Computed values

formula & symmetry & theory & formation energy per atom [eV/atom] \\
\hline
Cd2Sn2As3Sb & C2, monoclinic & r²SCAN & -0.16 \\
ScAgCuCd & F-43m, cubic & BEEF-vdW & -0.18 \\